At the N12 level, SrZnInAl<sub>2</sub> (space group Imm2, orthorhombic) shows a mean atomic volume of 21.7 Å^3/atom.

At the HSE06 level, ZnInAlS<sub>4</sub> (space group I-4, tetragonal) shows a theoretical energy band gap of 3.30 eV.

According to r2SCAN, Zr<sub>2</sub>C (dizirconium carbide) (space group C2/m, monoclinic) has a theoretical energy band gap of 0.00 eV.

At the HSE06 level, LaPtSb (space group P3m1, trigonal) shows a frequency of the lowest Γ-point optical mode (negative values denote imaginary frequencies) of 35.95 cm-1.